DFT results

According to rev-vdW-DF2, trigonal ScLaPt2Al2 in No. 164 (P = 12 GPa) has an electronic density of states near the Fermi level (within about 0.2 eV) of 0.568 states/eV per atom.
At the SCAN level, LaCuGa2Al in Imm2 shows an electronic density of states near the Fermi level (within about 0.2 eV) of 0.256 states/eV per atom.
At the HSE06 level, trigonal ScPd2CuGa2 in No. 164 shows an electronic density of states near the Fermi level (within about 0.2 eV) of 0.338 states/eV per atom.
At the rVV10 level, trigonal MoSnSSe3 in No. 156 (P = 1.5 GPa) shows an electronic density of states near the Fermi level (within about 0.2 eV) of 0.351 states/eV per atom.
According to r²SCAN+SOC, Ti4As5 in I4/m has an electronic density of states near the Fermi level (within about 0.2 eV) of 0.386 states/eV per atom.
According to MS-B86bl, tetragonal BaMoN2 in No. 129 (lattice parameters set to BaSnN2 values) has an electronic density of states near the Fermi level (within about 0.2 eV) of 0.979 states/eV per atom.
According to BLYP, monoclinic Mg2La2Ag3AuIn2 in No. 5 (remark: doubtful) has an electronic density of states near the Fermi level (within about 0.2 eV) of 0.661 states/eV per atom.
According to PBEsol, rhombohedral CuPtF6 in No. 148 (-2% [0001] uniaxial strain) has an electronic density of states near the Fermi level (within about 0.2 eV) of 0.686 states/eV per atom, a spin polarization ratio near the Fermi energy of -99.88 %, a max. atomic spin moment m_s of 0.662 Bohr magnetons, a strain energy of 0.796 meV per atom and an axial stress under uniaxial loading (tensile positive) of -0.944 GPa.
At the r²SCAN+rVV10 level, TaRuCo in P63/mmc (at 9 GPa) shows an electronic density of states near the Fermi level (within about 0.2 eV) of 0.590 states/eV per atom.
According to HSEsol, TaRuIrAl in Pmmm has an electronic density of states near the Fermi level (within about 0.2 eV) of 0.342 states/eV per atom and a mean carrier speed at the Fermi energy of 6.091 10⁵ m/s.
According to r2SCAN, monoclinic CaCu2Sn2 in No. 12 (-0.5% [001] uniaxial strain) has an electronic density of states near the Fermi level (within about 0.2 eV) of 0.355 states/eV per atom, a strain energy of 0.171 meV per atom and an axial stress under uniaxial loading (tensile positive) of -0.496 GPa.
According to r2SCAN, tetragonal Nb3Ru4Cu in No. 139 (-1.2% (001) biaxial strain) has an electronic density of states near the Fermi level (within about 0.2 eV) of 0.291 states/eV per atom, a strain energy of 5.225 meV per atom and a ⟨σ_∥⟩ (tension positive) of -4.673 GPa.
According to r2SCAN, tetragonal HfAlC2 in No. 123 (+2.4% [001] uniaxial strain) has an electronic density of states near the Fermi level (within about 0.2 eV) of 0.590 states/eV per atom, a mean carrier speed at the Fermi energy of 4.461 10⁵ m/s, a strain energy of 5.325 meV per atom and an axial stress under uniaxial loading (tensile positive) of 6.542 GPa.
According to r2SCAN, cubic ordered Zr0.5Hf0.5Zn2 in No. 216 has an electronic density of states near the Fermi level (within about 0.2 eV) of 1.157 states/eV per atom.
According to HSE06, hexagonal iron monosilicide in No. 191 (lattice parameters set to FeGe values) has an electronic density of states near the Fermi level (within about 0.2 eV) of 0.301 states/eV per atom, a spin polarization ratio near the Fermi energy of -6.45 % and a max. atomic spin moment m_s of 2.881 Bohr magnetons.
At the LDA level, Mo3In in P4/mmm shows an electronic density of states near the Fermi level (within about 0.2 eV) of 0.657 states/eV per atom and a mean carrier speed at the Fermi energy of 3.307 10⁵ m/s.
According to LDA, orthorhombic niobium disilicide in No. 63 has an electronic density of states near the Fermi level (within about 0.2 eV) of 0.414 states/eV per atom.
According to WC, hexagonal Sc2SbBi in No. 194 (+1.5% biaxial strain parallel to (0001), zero out-of-plane strain) has an electronic density of states near the Fermi level (within about 0.2 eV) of 0.235 states/eV per atom.
At the PBEsol level, monoclinic Nb2WTiC4 in No. 8 shows an electronic density of states near the Fermi level (within about 0.2 eV) of 0.758 states/eV per atom, a Voigt–Reuss–Hill shear modulus of 124.8 GPa, a Hill Young's modulus E_H of 327.7 GPa, a ν_H of 0.313, a v_L (polycrystal) of 7.178 km s⁻¹ and a transverse acoustic velocity v_T in polycrystalline form of 3.745 km s⁻¹.
At the AM05 level, orthorhombic Y2PdNiAl4 in No. 38 shows an electronic density of states near the Fermi level (within about 0.2 eV) of 0.451 states/eV per atom.
At the PBEsol level, TaIr5Al4 in P4/mmm shows an electronic density of states near the Fermi level (within about 0.2 eV) of 0.192 states/eV per atom, a Voigt–Reuss–Hill shear modulus of 140.5 GPa, a Hill Young's modulus E_H of 357.1 GPa, a single-crystal elastic constant C11 of 457.0 GPa, a single-crystal elastic constant C12 of 150.1 GPa and a single-crystal elastic constant C13 of 180.1 GPa.
At the LDA level, tetragonal Ti3Pd2Zn in No. 99 shows an electronic density of states near the Fermi level (within about 0.2 eV) of 0.931 states/eV per atom, a spin polarization ratio near the Fermi energy of -5.05 % and a max. atomic spin moment m_s of 0.228 Bohr magnetons.
According to optB86b-vdW, rhombohedral ordered Sr0.5Ca0.5Br in No. 166 (+3% [1-100] uniaxial strain) has an electronic density of states near the Fermi level (within about 0.2 eV) of 0.616 states/eV per atom and a mean carrier speed at the Fermi energy of 3.270 10⁵ m/s.
According to PBEsol, orthorhombic Ga5NAs4 in No. 44 has an electronic density of states near the Fermi level (within about 0.2 eV) of 0.026 states/eV per atom, a Voigt–Reuss–Hill shear modulus of 46.30 GPa, a Hill Young's modulus E_H of 116.1 GPa, a ν_H of 0.254, an empirical-model Hv of 6.991 GPa and a v_L (polycrystal) of 5.045 km s⁻¹.